According to hybrid DFT (HSE06), Li2CdZnP2 [R3m] has a calculated E_g of 1.8 eV. According to r2SCAN0, Ra2BaCl6 [No. 164] has a magnetization M of 0.0 μ_B/atom. According to DFT (r2SCAN), LiYb2Cl6 [No. 162] has a highest magnetic moment on any atom of 0.49 μ_B, a net magnetization of 0.05 T and a Fermi-level spin polarization magnitude of 100 %. According to DFT (r2SCAN), LuScF6 [No. 225] has an electronic dielectric permittivity ε_el (r2SCAN meta-GGA) of 2.02.